Compound, Space group, Case, measured, Theory, Remark, Result
AlPS4, I-4, -, -, PBEsol, -, static dielectric constant 7.9
orthorhombic CuRhZr₄, Cmmm, in the Ti₄RhCu lattice, -, MACE-MPA-0 (machine-learned potential), without LO-TO splitting, highest zone-center phonon 286 cm-1
rhombohedral Ga₅P₂As₂Sb, R3m, (10-10) in-plane biaxial strain of +1%, -, PBEsol, without LO-TO splitting, highest zone-center phonon 351 cm-1
Li4SrBi2, R-3m, -, -, PET-OMAD-S (machine-learned potential), without LO-TO splitting, highest zone-center phonon 366 cm-1
tetragonal SnYLa₂N, P4/mmm, -, -, HSE06, doubtful: it includes the strain energy of another functional's geometry, formation energy -1.08 eV/atom
monoclinic HfCaNa₂Te₄, P2/m, external pressure of 8 GPa, -, revM11, -, calculated band gap 4.80 eV
monoclinic BiCd₂Ba₄AsSb₂, Pm, -, -, r2SCAN, -, mean distance from the Cd site to its first shell of neighbours 3.117 Å
GaAlTe2Se, Cc, -, -, PET-MAD-S 1.6+D3(BJ) (machine-learned potential), -, volume 29.4 Å³/atom
monoclinic ZnSrP, C2/m, -, -, PBEsol+D3(BJ), doubtful, hole mass (harmonic mean over directions) 0.616 m_e
rhombohedral Bi₂YLa, R-3m, -, -, PBEsol, -, elastic constant C13 44.21 GPa; elastic constant C33 79.19 GPa; elastic constant C44 46.79 GPa; Poisson's ratio (Hill average) 0.273; longitudinal speed of sound in a polycrystal 3.423 km/s; transverse speed of sound in a polycrystal 1.912 km/s
half-Heusler SnPtZr, -, -, -, PET-OMAD-S (machine-learned potential), -, formation energy -1.06 eV/atom
rhombohedral Mo₃C₂, R-3c, -, Mo3C2 (phase not stated): formation enthalpy -64 kJ/mol, HSE06, -, formation energy -0.08 eV/atom
monoclinic CdZn₂HgSSe₃, Cm, -, -, LDA, doubtful: it includes the strain energy of another functional's geometry, energy of mixing from HgZn3SSe3 and HgCd3SSe3 in the Cm structure 6.523 meV/atom
orthorhombic HCdOF, Pnma, -, -, rMGGAC, -, calculated band gap 2.81 eV
orthorhombic InB₃Sb₂As₂, Amm2, -, -, HSE12s, -, volume 19.1 Å³/atom
monoclinic LiK₂F₃, C2/c, -, -, TASK, doubtful, hole mass (harmonic mean over directions) 3.018 m_e